Computed values

NaCl-type uranium antimonide
functional: LDA
density of states within about 0.2 eV of the Fermi energy: 4.068 states/eV per atom
⟨vF⟩: 0.878 10⁵ m/s
spin polarisation of the electronic states near the Fermi level: 83.87 %
maximum local spin moment: 2.140 Bohr magnetons
experiment: ordered moment = 2.82 μB (rock-salt, for U, neutron scattering)

Mn2VS4 (C2/m, No. 12)
functional: r2SCAN
density of states within about 0.2 eV of the Fermi energy: 0.389 states/eV per atom
spin polarisation of the electronic states near the Fermi level: 99.97 %
maximum local spin moment: 4.157 Bohr magnetons

PdNi3GeSi(11-20) slab (P3m1, No. 156), film 5.9 angstroms in thickness
functional: HSE06
density of states within about 0.2 eV of the Fermi energy: 0.463 states/eV per atom

PdCuAsO (P4/nmm), (100) surface, 7.8 Å film
functional: LDA
density of states within about 0.2 eV of the Fermi energy: 0.567 states/eV per atom

Hf3N(11-20) slab (R-3c, No. 167), film 11.0 angstroms in thickness
functional: PBEsol
density of states within about 0.2 eV of the Fermi energy: 0.794 states/eV per atom

Ca3Al2Si2(0 1 0) slab (Immm, No. 71), film 11.1 angstroms in thickness
functional: r2SCAN
density of states within about 0.2 eV of the Fermi energy: 0.383 states/eV per atom

PtCu3Zn(0 0 1) slab (C2/m, No. 12), film 16.5 angstroms in thickness
functional: PBEsol
density of states within about 0.2 eV of the Fermi energy: 0.353 states/eV per atom

WPt5Cu4 (P4/mmm, No. 123)
functional: BEEF-vdW
density of states within about 0.2 eV of the Fermi energy: 0.716 states/eV per atom

MgPdF4(0 1 0) slab (Cmmm, No. 65), film 10.0 angstroms in thickness
functional: PBEsol
density of states within about 0.2 eV of the Fermi energy: 0.757 states/eV per atom

B2 AgCd
functional: r2SCAN
density of states within about 0.2 eV of the Fermi energy: 0.249 states/eV per atom
⟨vF⟩: 15.64 10⁵ m/s

FeAl6Ge2(10-10) slab (P-62m, No. 189), film 17.5 angstroms in thickness
functional: HSE06
density of states within about 0.2 eV of the Fermi energy: 0.186 states/eV per atom

ScNiGa2 (Cmcm), (001) surface, 12.8 Å film
functional: r2SCAN
density of states within about 0.2 eV of the Fermi energy: 0.530 states/eV per atom

MnNi5 (Cmmm), (010) surface, 10.5 Å film
functional: r2SCAN
density of states within about 0.2 eV of the Fermi energy: 0.793 states/eV per atom
spin polarisation of the electronic states near the Fermi level: -74.47 %
maximum local spin moment: 3.605 Bohr magnetons

MgNbPt2 (P4/mmm), (110) surface, 4.0 Å film
functional: r2SCAN
density of states within about 0.2 eV of the Fermi energy: 0.746 states/eV per atom

Zr3VIn2C2(11-20) slab (P3m1, No. 156), film 8.1 angstroms in thickness
functional: PBEsol
density of states within about 0.2 eV of the Fermi energy: 0.699 states/eV per atom

Ba2Zn2SiSn(11-20) slab (P-6m2, No. 187), film 6.7 angstroms in thickness
functional: r2SCAN
density of states within about 0.2 eV of the Fermi energy: 0.462 states/eV per atom

Rh4InSe8(0 0 1) slab (F-43m, No. 216), film 10.5 angstroms in thickness
functional: BEEF-vdW
density of states within about 0.2 eV of the Fermi energy: 0.521 states/eV per atom

Au4ZnGe(1 0 0) slab (Fddd, No. 70), film 9.4 angstroms in thickness
functional: LDA
remark: doubtful
density of states within about 0.2 eV of the Fermi energy: 0.279 states/eV per atom

Ba3LaO4(0 1 0) slab (C2/m, No. 12), film 9.4 angstroms in thickness
functional: HISS
density of states within about 0.2 eV of the Fermi energy: 0.309 states/eV per atom

YFePdSi2(1 0 0) slab (I-4m2, No. 119), film 9.9 angstroms in thickness
functional: r2SCAN
remark: doubtful
density of states within about 0.2 eV of the Fermi energy: 0.576 states/eV per atom
spin polarisation of the electronic states near the Fermi level: -6.68 %
maximum local spin moment: 2.384 Bohr magnetons

Ti3In2, (10-11) film, about 8 Å thick ({411} on the underlying cubic axes), with Tl for the outermost In
functional: LDA
density of states within about 0.2 eV of the Fermi energy: 1.427 states/eV per atom
spin polarisation of the electronic states near the Fermi level: -11.62 %
maximum local spin moment: 0.829 Bohr magnetons

NbFeGe (Pnma), (010) surface, 9.5 Å film
functional: HSE06
density of states within about 0.2 eV of the Fermi energy: 0.341 states/eV per atom
spin polarisation of the electronic states near the Fermi level: -21.29 %
maximum local spin moment: 3.219 Bohr magnetons

Ca2MgRh3, (10-10)-cut slab, about 10 Å thick, orientation given in the ordered crystal's axes, with strontium in place of the outermost calcium
functional: HISS
density of states within about 0.2 eV of the Fermi energy: 0.494 states/eV per atom

La3Co (Pnma), (100) surface, 3.5 Å film
functional: r2SCAN
density of states within about 0.2 eV of the Fermi energy: 1.739 states/eV per atom